Relaxed structures from a DFT study of the reaction WOF4* → WOF3* + F* on Si-terminated tetragonal WSi2(112) precovered with 14.5 F per nm²

They can include metastable forms and reference structures, such as a clean host or a free molecule. Learned potentials proposed many of the starting structures, and made any amorphous part.

A slab (F18Si60W24), relaxed in rev-vdW-DF2 with the first 48 atoms held:
102
Lattice="12.8777 0 0 -3.2607 9.6582 0 0 0 27.5" pbc="T T F"
Si 3.079 3.092 6
Si 9.518 3.092 6
Si -0.154 6.311 6
Si 6.285 6.311 6
Si 3.051 9.531 6
Si 9.49 9.531 6
Si 5.51 2.3 6.67
Si 11.949 2.3 6.67
Si 2.276 5.519 6.67
Si 8.715 5.519 6.67
Si -0.957 8.739 6.67
Si 5.482 8.739 6.67
W 1.479 1.485 7.322
W 7.918 1.485 7.322
W 4.685 4.705 7.322
W 11.124 4.705 7.322
W 1.451 7.924 7.322
W 7.89 7.924 7.322
Si 3.887 0.671 7.973
Si 10.326 0.671 7.973
Si 0.654 3.89 7.973
Si 7.093 3.89 7.973
Si 3.86 7.109 7.973
Si 10.299 7.109 7.973
Si 3.085 3.098 8.643
Si 9.524 3.098 8.643
Si -0.148 6.317 8.643
Si 6.29 6.317 8.643
Si 3.057 9.537 8.643
Si 9.496 9.537 8.643
W 5.493 2.283 9.294
W 11.932 2.283 9.294
W 2.26 5.503 9.294
W 8.699 5.503 9.294
W -0.973 8.722 9.294
W 5.465 8.722 9.294
Si 1.462 1.468 9.946
Si 7.901 1.468 9.946
Si 4.668 4.688 9.946
Si 11.107 4.688 9.946
Si 1.435 7.907 9.946
Si 7.874 7.907 9.946
Si 3.893 0.676 10.616
Si 10.332 0.676 10.616
Si 0.66 3.896 10.616
Si 7.099 3.896 10.616
Si 3.866 7.115 10.616
Si 10.304 7.115 10.616
W 3.065 3.078 11.238
W 9.5 3.075 11.24
W 3.03 9.52 11.248
W 9.49 9.512 11.214
W -0.173 6.294 11.263
W 6.276 6.315 11.27
Si 5.417 8.752 11.931
Si 11.934 2.217 12.034
Si 8.684 5.513 12.004
Si -1.019 8.689 11.954
Si 5.479 2.249 12.066
Si 2.237 5.454 12.054
Si 1.469 1.507 12.449
Si 4.657 4.688 12.486
Si 1.411 7.899 12.493
Si 7.93 7.939 12.495
Si 7.922 1.51 12.598
Si 11.077 4.649 12.619
W 10.321 0.61 13.168
W 3.867 0.667 13.246
W 7.122 3.962 13.212
W 3.875 7.205 13.171
W 10.315 7.165 13.211
W 0.704 3.889 13.27
Si 9.516 3.007 13.779
Si 6.022 6.103 13.839
Si -0.628 5.875 14.243
Si 2.418 8.88 14.394
Si 2.477 2.339 14.457
Si 8.944 9.056 14.457
Si 5.557 8.743 14.57
Si -1.068 8.849 14.585
F 0.703 0.376 15.025
F -0.403 2.946 15.015
F 5.98 3.154 15.023
F 6.702 7.195 15.026
Si 5.2 1.672 15.095
Si 2.119 4.879 15.095
F 9.314 6.093 15.137
F 3.012 6.287 15.056
F 3.568 3.987 15.229
F 6.689 0.882 15.295
Si 11.094 1.909 15.413
Si 8.286 4.803 15.4
F -0.817 5.751 15.843
F 2.072 8.454 15.914
F 2.083 2.139 16.008
F 8.621 8.565 15.967
F -0.804 8.548 16.136
F 5.274 8.93 16.14
F 9.191 3.887 16.386
F 7.227 5.277 16.506
F 4.713 1.722 16.605
F 1.641 4.921 16.604
